First-principles data

Crystal, Space group, System, Method, Calculated photodiode E_g [eV]
Rb2Sn2O3, "R-3m, No. 166", "wavelength: 580, thickness: 600, diameter: 10, bias: 0.5, gap: HSE06, bands: semilocal", "HSE06, with r2SCAN's spin-orbit correction", 1.55
GeSi11C12, "Pm, No. 6", "wavelength: 193, thickness: 1000, diameter: 30, bias: 2, gap: HSE06, bands: semilocal", "HSE06, with r2SCAN's spin-orbit correction", 3.10
ZnTlAlSiAs4, "I-4, No. 82", "wavelength: 630, thickness: 600, diameter: 10, bias: 0.5, gap: HSE06, bands: semilocal", "HSE06, with r2SCAN's spin-orbit correction", 1.33
cadmium metasilicate, "I41/a, No. 88", "wavelength: 248, thickness: 2000, diameter: 80, bias: 5, gap: HSE06, bands: semilocal", "HSE06, with r2SCAN's spin-orbit correction", 4.28
PbSn2O5, "Pbam, No. 55", "wavelength: 355, thickness: 2000, diameter: 80, bias: 5, gap: HSE06, bands: semilocal", "HSE06, with r2SCAN's spin-orbit correction", 2.58
Li3Ag3PbBr8, "R-3m, No. 166", "wavelength: 266, thickness: 1200, diameter: 40, bias: 3, gap: HSE06, bands: semilocal", "HSE06, with r2SCAN's spin-orbit correction", 3.44
K2Sn2O3, "Pmmn, No. 59", -, "HSE06, with r2SCAN's spin-orbit correction", 1.67
Se8S, "C2, No. 5", "wavelength: 580, thickness: 500, diameter: 5, bias: 0, gap: HSE06, bands: semilocal", "HSE06, with r2SCAN's spin-orbit correction", 1.71
MgGa2Te4, "I-4, No. 82", "wavelength: 430, thickness: 400, diameter: 20, bias: 0.8, gap: HSE06, bands: semilocal", "HSE06, with r2SCAN's spin-orbit correction", 1.91
Hg2CdZnBr8, "R3m, No. 160", "wavelength: 355, thickness: 2000, diameter: 50, bias: 3, gap: HSE06, bands: semilocal", "HSE06, with r2SCAN's spin-orbit correction", 2.82
CdZn2Ge3As2P4, "Fdd2, No. 43", -, "HSE06, with r2SCAN's spin-orbit correction", 1.60
magnesium orthotellurate, "R-3, No. 148", "wavelength: 193, thickness: 1200, diameter: 40, bias: 3, gap: HSE06, bands: semilocal", "HSE06, with r2SCAN's spin-orbit correction", 5.11
BaCa4Se5, "R-3m, No. 166", "wavelength: 355, thickness: 2000, diameter: 80, bias: 5, gap: HSE06, bands: semilocal", "HSE06, with r2SCAN's spin-orbit correction", 2.58
BaMgBiH, "P4/nmm, No. 129", "wavelength: 980, thickness: 1000, diameter: 20, bias: 1, gap: HSE06, bands: hse06", "HSE06, with r2SCAN's spin-orbit correction", 0.77
Ga5P3Se3, "Pmc21, No. 26", "wavelength: 430, thickness: 400, diameter: 20, bias: 0.8, gap: HSE06, bands: semilocal", "HSE06, with r2SCAN's spin-orbit correction", 2.06
HgZn2Te3, "Cc, No. 9", -, "HSE06, with r2SCAN's spin-orbit correction", 1.07